DFT results

According to r2SCAN meta-GGA, tetragonal BaIn2Sn2 in I4/mmm has a reflectance at 450 nm of 61 %, a reflectance at 550 nm of 64 %, a reflectance at 633 nm of 60 % and a reflectance at 650 nm of 59 %. According to r2SCAN meta-GGA, tetragonal TlCu2Se2 in I4/mmm has a reflectance at 450 nm of 30 %, a reflectance at 550 nm of 32 %, a reflectance at 633 nm of 28 % and a reflectance at 650 nm of 27 %. At the r2SCAN meta-GGA level, tetragonal Ca2ZnIn in P4/mmm shows a reflectance at 450 nm of 57 %, a reflectance at 550 nm of 53 %, a reflectance at 633 nm of 60 % and a reflectance at 650 nm of 61 %. According to r2SCAN meta-GGA, hexagonal CaLa2Si6 in P6/mmm has a reflectance at 450 nm of 49 %, a reflectance at 550 nm of 57 %, a reflectance at 633 nm of 64 % and a reflectance at 650 nm of 65 %.